Pt₂YMgSi₂ (space group P3̄m1, no. 164) was studied in HSE06, where its density of states within about 0.2 eV of the Fermi level equals 0.306 states/eV per atom.
Within HSE06, Mo₆Ta₂TiZr (space group Amm2, no. 38) ((001) plane strained biaxially by -1%) is found to have a density of states within about 0.2 eV of the Fermi level of 0.672 states/eV per atom.
CuMgBa (space group P4/nmm, no. 129) (constrained to the BaMgAu lattice) was studied in PBEsol, where its density of states within about 0.2 eV of the Fermi level equals 0.799 states/eV per atom.
Within PBEsol, In₃MgO (space group Pm3̄m, no. 221) is found to have a density of states within about 0.2 eV of the Fermi level of 0.437 states/eV per atom, an elastic constant C11 of 42.62 GPa, an elastic constant C12 of 55.89 GPa and an elastic constant C44 of -6.29 GPa.
In₂Ni₆C (space group Fm3̄m, no. 225) was studied in PBEsol, where its density of states within about 0.2 eV of the Fermi level equals 0.657 states/eV per atom, its shear modulus (Hill average) equals 55.68 GPa, its Young's modulus (Hill average) equals 151.8 GPa, its elastic constant C11 equals 239.6 GPa, its elastic constant C12 equals 158.3 GPa and its elastic constant C44 equals 68.78 GPa.
Within N12, PdNi₂Ge (space group P4/mmm, no. 123) is found to have a density of states within about 0.2 eV of the Fermi level of 0.489 states/eV per atom and a mean Fermi velocity of 1.599 10⁵ m/s.
Within PBEsol+U, TaLaSbO (space group P4/nmm, no. 129) is found to have a density of states within about 0.2 eV of the Fermi level of 0.581 states/eV per atom.
Within HSEsol+SOC, Mo₃NbHf₂ (space group R3̄m, no. 166) is found to have a density of states within about 0.2 eV of the Fermi level of 0.453 states/eV per atom.
Within r2SCAN, AuK₂Br₂Cl₂ (space group Cmmm, no. 65) ((001) plane strained biaxially by -0.5%) is found to have a density of states within about 0.2 eV of the Fermi level of 0.453 states/eV per atom, an energy relative to the unstrained cell of 0.122 meV/atom and a mean in-plane stress, positive in tension of -0.173 GPa.
Within HSE06, 1T-chromium diselenide is found to have a density of states within about 0.2 eV of the Fermi level of 0.359 states/eV per atom, a spin polarisation near the Fermi level of 32.49 % and a largest spin moment on one atom of 2.993 μB.
AgNiMg₂ (space group Fm3̄m, no. 225) (constrained to the Mg₂PtAg lattice) was studied in WC, where its density of states within about 0.2 eV of the Fermi level equals 0.450 states/eV per atom, its mean Fermi velocity equals 7.683 10⁵ m/s and its largest spin moment on one atom equals 0.000 μB.
Within PBEsol, LaYCu2In6 (space group Amm2) is found to have a density of states within about 0.2 eV of the Fermi level of 0.275 states/eV per atom.
Within PBEsol, VRb₂I₃F (space group Immm, no. 71) (constrained to the K₂VI₃F lattice) is found to have a density of states within about 0.2 eV of the Fermi level of 0.382 states/eV per atom, a spin polarisation near the Fermi level of 100 % and a largest spin moment on one atom of 2.284 μB.
V2NbMo (space group P4/mmm) (on the lattice of V2NbFe) was studied in LDA, where its density of states within about 0.2 eV of the Fermi level equals 1.214 states/eV per atom and its mean Fermi velocity equals 4.285 10⁵ m/s.
CrB-type NbB (space group Cmcm) (+1.5% shear strain between [001] and [010]) was studied in r2SCAN+SOC, where its density of states within about 0.2 eV of the Fermi level equals 0.226 states/eV per atom, its mean Fermi velocity equals 6.109 10⁵ m/s, its energy relative to the unstrained cell equals 1.608 meV/atom and its shear stress equals 2.997 GPa.
ScRh3 (space group Pm-3m) was studied in r2SCAN+SOC, where its density of states within about 0.2 eV of the Fermi level equals 0.831 states/eV per atom and its mean Fermi velocity equals 4.217 10⁵ m/s.
Within LDA, Pd₂Nb (space group Immm, no. 71) is found to have a density of states within about 0.2 eV of the Fermi level of 0.627 states/eV per atom and a mean Fermi velocity of 5.397 10⁵ m/s.
ordered IrGa₀.₅Al₀.₅ (space group P4/mmm, no. 123) (constrained to the Co₂GaAl lattice) was studied in SG4, where its density of states within about 0.2 eV of the Fermi level equals 0.238 states/eV per atom and its mean Fermi velocity equals 4.012 10⁵ m/s.
potassium (space group Im3̄m, no. 229) (under biaxial strain of +2% in the (001) plane, other dimensions fixed) was studied in r2SCAN, where its density of states within about 0.2 eV of the Fermi level equals 0.721 states/eV per atom, its mean Fermi velocity equals 8.849 10⁵ m/s, its Drude plasma energy (mean over directions) equals 4.175 eV, its Drude plasma energy (in the basal plane) equals 4.178 eV, its Drude plasma energy (along c) equals 4.169 eV and its resistivity times mean free path, ρλ (mean over directions) equals 23.55 10⁻¹⁶ Ω m². As measured, unstrained K (Im-3m) has a plasma energy of 3.94 eV (from optical plasma edge, core polarisation neglected), a plasma energy of 3.9 eV and a plasma energy of 3.84 eV (300 K, extrapolated from infrared, Drude fit from infrared).
LiAg₅ (space group Pmmm, no. 47) was studied in r2SCAN+SOC, where its density of states within about 0.2 eV of the Fermi level equals 0.258 states/eV per atom.
Zn₂IrTi (space group F4̄3m, no. 216) was studied in vdW-DF, where its density of states within about 0.2 eV of the Fermi level equals 0.801 states/eV per atom and its mean Fermi velocity equals 3.124 10⁵ m/s.
PdCa₃As₄ (space group Immm, no. 71) was studied in LDA (remark: doubtful), where its density of states within about 0.2 eV of the Fermi level equals 0.295 states/eV per atom.
CaGeSi (space group Imma, no. 74) was studied in PBEsol, where its density of states within about 0.2 eV of the Fermi level equals 0.378 states/eV per atom, its Drude plasma energy (mean over directions) equals 5.861 eV and its resistivity times mean free path, ρλ (mean over directions) equals 12.90 10⁻¹⁶ Ω m².
Within TM, ordered Sn₀.₅Ge₀.₅ (space group F4̄3m, no. 216) (under biaxial strain of +4.5% in the (001) plane, other dimensions fixed) is found to have a density of states within about 0.2 eV of the Fermi level of 0.063 states/eV per atom, an energy relative to the unstrained cell of 39.17 meV/atom and a mean in-plane stress, positive in tension of 4.595 GPa.